Crystal	Symmetry	Method	Computed band gap [eV]
Sr2Lu2Hg3O8	R-3m	HSE	3.7